DFT results

We ran GGA-PBEsol on the band of the Si-O stretch of OH bonded to Si (mixed with the Si-O stretch of O bonded to Hf and Si; 2 modes per cell) at the reacting site after the step O-H* + O-Hf(C5H5)(NMe2)2* → (O)2Hf(C5H5)(NMe2)* + HNMe2 (earlier: HfCp(NMe2)3 binds at O-H and loses NMe2 as HNMe2) on a-SiO2 (4.1 OH/nm²) (cell area 1.5 nm²) (remark: not checked against measurements; one small patch, and a learned potential made the glass; the product may have lower forms) and found that its integrated IR absorption intensity per cell, polarised along the surface normal is 5.8 km/mol.